| Compound | Symmetry | System | Method | Remark | Result |
|---|---|---|---|---|---|
| Ca3BiO6 | R-3 | - | SevenNet-l3i5 (machine-learned potential) | - | G_H 35.64 GPa; Hill-averaged Young's modulus 93.38 GPa; elastic constant C11 145.1 GPa; elastic constant C12 74.84 GPa; elastic constant C13 48.67 GPa; elastic constant C33 115.6 GPa |
| Zr3Co3Zn2Hg | Amm2 | Pm-type order, 50% pairs of dissimilar atoms | PBEsol+DMFT | - | calculated electronic band gap 0.00 eV |
| PbCa3S4 | Cmmm | - | DD-PBE0 | - | calculated direct band gap 3.465 eV |
| SbTeBr | P3m1 | same cell size and shape as SbSeBr | HSE06+D3 | - | onset of the high-absorption region (α ≥ 10/μm) 1.953 eV; optical reflectance for 589 nm light 38.69 %; RI at 589 nm 4.145; extinction coefficient κ (λ = 589 nm) 0.757; RI at 193 nm 0.906; extinction coefficient κ (λ = 193 nm) 2.156 |
| Co4Fe3Ni | P-4m2 | - | MEAM (force field) | - | elastic constant C44 110.4 GPa; ν_VRH 0.345 |
| Fe3Pt12Al | P4/mmm | - | EAM (force field) | - | atomic volume 14.2 Å^3/atom |
| Co2Ga2Se5 | P-3m1 | at 1.5 GPa | rVV10 | - | atomic volume 20.8 Å^3/atom |
| PtZn7 | Fm-3m | +1% biaxial strain in the (110) plane | r²SCAN | doubtful: the k-mesh, or the interpolation on it, may be too coarse | D_calc 9.560 g/cm³; average nearest-neighbor distance ⟨d_NN⟩ 2.682 Å; minimum distance from Pt to its nearest neighbors 2.682 Å; strain along the (110) plane normal -0.888 % |
| sodium trichloride | R-3m | under uniaxial strain of +0.5% in the [1-100] direction | vdW-DF-cx | doubtful | hole eff. mass (directional harmonic avg.) 2.491 mₑ |
| Li5MnPt6 | Immm | ferromagnetic (110) sheets with alternating magnetization | HSE | - | calculated electronic band gap 0.00 eV |
| In3Al2As2Sb3 | R3m | - | GGA-PBEsol | without LO-TO splitting | ω_max(Γ) 306 cm-1 |
| MnP-type zirconium monotelluride | - | +3% [010]/[001] shear strain | PET-MAD-S 1.6 (machine-learned potential) | - | strain energy E_s 2.669 meV atom⁻¹; shear component of the stress tensor 1.134 GPa |
| defect chalcopyrite HgGa2Se4 | I-4 | +3% uniaxial strain along [001], other dimensions held | GGA-PBEsol | - | electron band mass 0.10 mₑ |
| Ta2TiWCo8 | P-4m2 | - | r²SCAN | - | D_calc 11.69 g/cm³; average nearest-neighbor distance ⟨d_NN⟩ 2.491 Å; length of lattice vector a 4.748 Å; c 6.710 Å; average of the 16 shortest interatomic distances from the Ti site 2.820 Å |
| CoNi7 | I4/mmm | - | PET-OMat-S (machine-learned potential) | - | bulk elastic modulus 199 GPa |
| Pb2FeAsO6 | Fm-3m | - | GGA-PBEsol | not the ground state | atomic volume 11.7 Å^3/atom |